First-principles data

compound	symmetry	system	method	remark	result
Ta$_2$ZrHfSe$_8$	#8	Nb$_\text{Ta}$ center (site 2 of 2), substitution level 1/4	r2SCAN+rVV10	-	a 25.64 Å; b-axis lattice constant 3.611 Å; c-axis lattice parameter 6.290 Å; mean distance between the dopant and its 6 nearest neighbours 2.622 Å; volume change per atom 0.014 %
A15 V3Ge	Pm-3n	Nb substituting for Ge, 1 in 8	HISS	-	mean density of states in a window of roughly ±0.4 eV centred on E$_F$ 0.633 states/eV per atom
Ta5Nb4	Fmmm	-	r2SCAN+D3(BJ)	-	cell volume per atom 17.8 Å³ per atom
Zr2Co2Al	Immm	neutral B interstitial, 30-atom cell, from the pure elements	PET-OMat-S (machine-learned potential)	-	E$_f$ 0.01 eV
(110)-oriented Ni$_5$Cr surface	#123	5.2 Å thick film	MACE-MPA-0 (machine-learned potential)	-	surface energy σ 2.56 J/m2
Zn$_4$YSr$_3$	#123	V$_\text{Zn}^{×}$ center (8-fold site), relative to the pure elements, supercell of 32 atoms	optPBE-vdW	doubtful: it includes the strain energy of another functional's geometry	E$_f$ 0.77 eV
(100)-oriented BPSe$_4$ surface	#82	5.6 Å thick film	HSE06 hybrid DFT	-	E$_{vac}$ − E$_{VBM}$ 6.24 eV
(100)-oriented ZnCd$_2$SeTe$_2$ surface	#119	11.0 Å thick film	rVV10	doubtful: it includes the strain energy of another functional's geometry	surface energy σ 0.41 J/m2